compound, symmetry, theory, result
TlLaW2O8, C2/m, r²SCAN, mh* at 11° from [10−1] 0.92 mₑ; mh* at 10° from [101] 2.0 mₑ
SrFe4Sn6, "Fmm2, no. 42", r²SCAN, density of states at the Fermi level with spin-orbit coupling 0.42 per eV per atom